In<sub>6</sub>O<sub>8</sub>RuSi<sub>2</sub> (Fm-3m)
functional: DFT (r2SCAN)
density: 6.43 g/cm³
energy above competing phases: 155 meV/atom
cohesive energy: 4.81 eV/atom

Ba<sub>2</sub>Cl<sub>2</sub>H<sub>4</sub>Sr (I4/mmm)
functional: DFT (r2SCAN)
density: 3.81 g/cm³
energy above competing phases: 13 meV/atom
cohesive energy: 3.42 eV/atom

Hf<sub>2</sub>Na<sub>2</sub>O<sub>9</sub>Ti<sub>2</sub> (P-3c1)
functional: DFT (r2SCAN)
density: 5.75 g/cm³
cohesive energy: 6.56 eV/atom

F<sub>32</sub>Ge<sub>7</sub>TcTi<sub>4</sub> (Pm)
functional: r²SCAN+rVV10
density: 3.69 g/cm³
energy above competing phases: 68 meV/atom
cohesive energy: 4.70 eV/atom

GeSi<sub>4</sub>Y<sub>3</sub> (Amm2)
functional: hybrid DFT (HSE06)
density: 4.70 g/cm³
energy above competing phases: 16 meV/atom

Co<sub>3</sub>CuGa<sub>4</sub> (Im-3m)
functional: r²SCAN+rVV10
density: 9.06 g/cm³
energy above competing phases: 49 meV/atom
cohesive energy: 4.05 eV/atom
states at Fermi level: 0.31 per eV per atom

barium tetragermanate-type BaO<sub>9</sub>Si<sub>4</sub> (P321)
functional: DFT (r2SCAN)
density: 3.98 g/cm³
energy above competing phases: 30 meV/atom
cohesive energy: 6.39 eV/atom

C<sub>19</sub>Hf<sub>26</sub>Mo<sub>4</sub>N<sub>13</sub>Nb<sub>2</sub> (Pmmm)
functional: DFT (r2SCAN)
density: 12.31 g/cm³
energy above competing phases: 35 meV/atom
cohesive energy: 7.67 eV/atom
states at Fermi level: 0.23 per eV per atom

Mg<sub>15</sub>P<sub>32</sub>SiSr<sub>32</sub> (Cm)
functional: LAK
density: 3.20 g/cm³
energy above competing phases: 25 meV/atom

Fe<sub>3</sub>Ir (Fm-3m)
functional: DFT (r2SCAN)
density: 11.74 g/cm³
energy above competing phases: 7 meV/atom
cohesive energy: 5.44 eV/atom
states at Fermi level: 0.28 per eV per atom

YZrN2 (R-3m)
functional: DFT (r2SCAN)
density: 6.57 g/cm³
cohesive energy: 6.82 eV/atom
states at Fermi level: 0.233 per eV per atom

Au<sub>2</sub>Br<sub>4</sub>Cl<sub>2</sub>Th (P4<sub>2</sub>/mnm)
functional: r²SCAN+rVV10
density: 6.11 g/cm³
energy above competing phases: 221 meV/atom
cohesive energy: 3.60 eV/atom